Computed values

UPdSb (space group P63/mmc), (10-10) surface, ending in half a plane of U over PdSb by r2SCAN → work function 2.53 eV
Sc2CuAu3 (space group #99), (100) surface plane, terminated by ScAu2 over ScCuAu by r2SCAN → work function 3.87 eV
Hf5Ge3 (space group #193), (0001) surface plane, terminated by 2 Hf over Hf3Ge3 by r2SCAN → work function 3.10 eV
MnFe5 (space group #38), (102) surface plane, terminated by 2 Fe over Fe by r2SCAN → work function 4.00 eV
cobalt triphosphide (CoP3) (space group #204), (110) surface plane, terminated by half a plane of P over 2 P by r2SCAN → work function 5.08 eV
WFe4Pt (space group #216), (100) surface plane, terminated by half a plane of Fe over Pt by r2SCAN → work function 4.08 eV
Mg2TiIr5B2 (space group P4/mbm), (110) surface, ending in B over MgIr2 by r2SCAN → work function 4.12 eV
epsilon-NiIn, (10-10) surface plane, terminated by In over 2 Ni by r2SCAN → work function 4.18 eV
tetragonal pentamolybdenum trisilicide (space group #140), (110) surface plane, terminated by 2 Si over 2 Mo by r2SCAN → work function 4.83 eV
Y3NiPt2Zn3 (space group P-62m), (11-21) surface, ending in Zn over Ni by r2SCAN → work function 3.75 eV
Y3Rh2AgIn3 (space group #189), (10-10) surface plane, terminated by half a plane of YAgIn over In by r2SCAN → work function 3.75 eV
Ga2Hf5N3 (space group R-3m), (0001) surface, ending in Ga over Hf and N by r2SCAN → work function 4.17 eV